Ge (germanium), substitutional nitrogen impurity paired with a substitutional carbon impurity, at the measured lattice, charge 0, spin 1/2, about C3v symmetry, nucleus: Ge with 4 Ge at 2.44 to 2.47 Å, 3.54 Å from the atom with the most spin, mean of 3 alike; hybrid DFT (HSE06) (remark: the isotropic part lacks core polarization); isotropic component of the germanium-73 hyperfine tensor: -14.0 MHz; ⁷³Ge dipolar hyperfine constant T (A∥ = a$_{iso}$ + 2T): -2.73 MHz
reaction Ru(PF3)* → Ru* + PF3* on Ru(0001) precovered with 5.9 CO per nm², cell cross-section 1.02 nm^2; harmonic transition-state theory on r2SCAN+rVV10//rev-vdW-DF2 (remark: the same calculation in rev-vdW-DF2 missed its lab check on clean surfaces' barriers; a bond is so stretched that an adsorbate may be little more than its pieces; a ligand is bound by another atom than usual); log10 of the rate constant of the forward reaction in s⁻¹ at 200 °C: 9.5; log10 of the rate constant of the forward reaction in s⁻¹ at 300 °C: 9.9; log10 of the rate constant of the forward reaction in s⁻¹ at 400 °C: 10.3
subsurface oxygen occupying an interstitial position in Si-terminated tetragonal MoSi$_2$(112), weakest-bound O at 9.7 atoms/nm² (8/cell), most stable site at 2.15–4.3 Å depth, others still adsorbed; RPBE on rescaled rev-vdW-DF2 geometries (remark: the same calculation in rev-vdW-DF2 missed its lab check on pure metals; the layer reconstructs the surface, and other reconstructions may be lower; reference state: metastable, as a structure with another adatom moved lies lower); E − E(O on surface): 3.84 eV
clean GaAs(110) surface, etch step *GaCl + HCl(g) → *GaCl-Cl + H (on 1 As), where Cl is shared with Ga (HCl splitting its H-Cl bond; once the site has reacted with 1 HCl), supercell cross-section 1.35 nm²; r2SCAN+rVV10; new Ga-Cl bond length in the product: 2.34 Å
sapphire (aluminium oxide), silicon-on-aluminum substitution paired with a germanium-on-aluminum substitution, charge -1, spin 1/2, about C3 symmetry, nucleus: O with 4 Al at 1.87 to 1.99 Å, 2.81 Å from the atom with the most spin, mean of 3 alike; hybrid DFT (HSE06) (remark: this charge is never the stable one); Fermi contact hyperfine coupling a$_{iso}$ of ¹⁷O: -55.1 MHz; electron–nuclear dipolar coupling constant T for ¹⁷O (A∥ = A$_{iso}$ + 2T): -5.77 MHz; ¹⁷O quadrupole coupling constant: 2.45 MHz; quadrupolar asymmetry parameter η$_Q$: 0.40; Voronoi atomic spin population ρ: 0.052 electrons; PAW-sphere s spin population of the atom: 0.006 electrons
the gas-phase ligand exchange HfCl4 + GeH4 → HfHCl3 + GeH3Cl; transition-state theory with Eckart tunneling on ωB97M-V//ωB97X-D3(BJ) (remark: not checked against measurements); log10 per-collision reaction probability (HPL, 100 °C): -23.9; log10 per-collision reaction probability (HPL, 200 °C): -19.6; log10 per-collision reaction probability (HPL, 300 °C): -16.8; log10 per-collision reaction probability (HPL, 400 °C): -14.8
amorphous InGaZnO_x (In/Ga/Zn molar ratio 5/1/3), O atom (bonded to 3 In and 1 Zn; 2.96 Å from the defect) (the higher in coupling of 2 such) at an O vacancy with one H 3.8 Å away (charge -1; as H on metal; the missing O was bonded to 1 Ga and 2 Zn; the metals nearest to the vacant site are In at 1.6 Å, In at 1.8 Å, Zn at 1.9 Å, Zn at 3.5 Å and In at 3.6 Å); HSE06 on r2SCAN geometries (remark: such values missed their lab check; a learned potential made the glass; it may ionize in a larger cell; metals trap two of the electrons, and in HSE06 such forms are almost never as stable as charge +1); oxygen-17 quadrupolar coupling C_Q: 2.94 MHz
oxidative attack of H$_2$O$_2$ on the Ge–Si bond of the Ge(SiH$_3$)(OH)$_2$–SiH$_3$ cluster model of SiGe in water, stepwise oxidative pathway, 1 M etchant, 6 added explicit waters; r2SCAN-D4/SMD//B3LYP-D4 (remark: this method missed its lab check); Gibbs free energy of the first intermediate (bond intact) relative to the separated reactants at 25 °C: 65.1 kJ mol⁻¹; relative free energy of the second intermediate (reference: separated reactants), bond not yet broken, 25 °C: 41.8 kJ mol⁻¹; I3 Gibbs energy relative to the reactant asymptote, bond broken with nothing substituted in its place, 25 °C: 32.8 kJ mol⁻¹; Gibbs energy of the fourth transition state relative to the separated reactants (Ge-O forms, O-O breaks and 2 H transfers, 25 °C): 49.3 kJ/mol
hydroxylated monoclinic HfO$_2$(-111) slab carrying 2.3 bridging and 2.3 terminal OH groups per square nanometer, band of the wag of CH2 bonded to two C (one mode per cell) at the reacting site after the step O-H* + Si(nPr)Cl3 → O-Si(nPr)Cl2* + HCl, supercell cross-section 1.3 nm²; rev-vdW-DF2 (remark: such values missed their lab check in r2SCAN+rVV10; the product may have lower forms); band position (harmonic approximation): 1312 1/cm
Ga dangling bond (backed by two As and one O) with added NH2 near the interface of Al2O3 on cation-terminated In0.5Ga0.5As(001), interface 1 (cation-terminated upper (001) face of In$_{0.5}$Ga$_{0.5}$As under Al$_2$O$_3$), 0.4 Å into In$_{0.5}$Ga$_{0.5}$As; hybrid DFT (HSE06) (remark: one site in one model; the site was built around H, so may be tight; a lower structure may be missing; not checked against measurements); binding energy of NH$_2$ at the defect relative to a free NH$_2$ radical (positive if bound), same charge 0 before and after: 3.28 eV; NH$_2$ removal energy to a free NH$_2$ radical with E$_F$ at the In$_{0.5}$Ga$_{0.5}$As valence-band maximum: 2.43 eV; energy released on binding a free NH$_2$ radical, Fermi level at the middle of the In$_{0.5}$Ga$_{0.5}$As band gap: 2.69 eV; E$_b$(NH$_2$) relative to the isolated NH$_2$ radical, E$_b$ > 0 if bound, E$_F$ = E$_C$ of In$_{0.5}$Ga$_{0.5}$As: 2.95 eV
amorphous InGaZnO_x (In/Ga/Zn molar ratio 2/1/3), In atom (bonded to 5 O; to 4 O without the defect; 2.11 Å from the defect) at an O vacancy (charge +2; the missing O was bonded to 3 In and 1 Zn; nearest metals In at 2.1 Å, In at 2.4 Å, In at 2.7 Å, Zn at 2.8 Å and Zn at 3.4 Å); DFT (r2SCAN) (remark: such values missed their lab check, which had only other elements; a learned potential made the glass; includes a lasting rearrangement of the glass); ¹¹⁵In quadrupolar coupling constant C_Q: -318 MHz; η$_Q$: 0.50
InCl$_2$(H$_2$O)-OIn(OH)$_2$(H$_2$O) + H$_2$O$_2$ in water, first intermediate of In-O bond cleavage without O-O scission of H$_2$O$_2$ (cluster model of In$_2$O$_3$), 3 further explicit waters, etchant at 1 mol/L, a path on which the metal first binds the new group; at this point: with the bond whole and a new group other than water on the metal; ωB97M-V/SMD//B3LYP-D4; Wiberg bond order (WBO) of the indium–oxygen bond to the leaving group: 0.37; charge of the central In in Knizia's intrinsic atomic orbital scheme: 1.31 e; q$_{IAO}$(leaving O): -0.90 e